First-principles data

At the r2SCAN+rVV10 level, silver magnesium gallium telluride (AgMgGaTe3) (space group Cm, no. 8) (at 300 K) shows a κ_L along a of 1.7 W/(m K), a lattice contribution to the b-axis thermal conductivity of 2.5 W/(m K) and a κ_L along c of 1.7 W/(m K).

According to DFT-r2SCAN, SbO(PO4) (space group C2/c, no. 15) (at 600 K) has a κ_lat of 3.0 W/(m K), a lattice thermal conductivity without isotope scattering of 3.0 W/(m K), a lattice thermal conductivity at a grain size of 100 nm of 2.6 W/(m K), a thermal diffusivity α (lattice only) of 1.0 mm²/s, a volumetric heat capacity at constant volume of 2.87 MJ/(m³ K) and a specific-heat-weighted anharmonic phonon linewidth in percent of frequency of 4.0.

According to DFT-r2SCAN, monoclinic KErW2O8 (at 300 K) has a κ_L along a of 2.3 W/(m K), a lattice contribution to the b-axis thermal conductivity of 2.0 W/(m K) and a κ_L along c of 3.2 W/(m K).

At the DFT-r2SCAN level, GdGaGe2O7 (space group P21/c) (at 600 K) shows a κ_lat of 2.5 W/(m K), a lattice thermal conductivity without isotope scattering of 2.5 W/(m K), a lattice thermal conductivity at a grain size of 100 nm of 2.1 W/(m K), a thermal diffusivity α (lattice only) of 0.80 mm²/s, a volumetric heat capacity at constant volume of 3.10 MJ/(m³ K) and a specific-heat-weighted anharmonic phonon linewidth in percent of frequency of 3.8.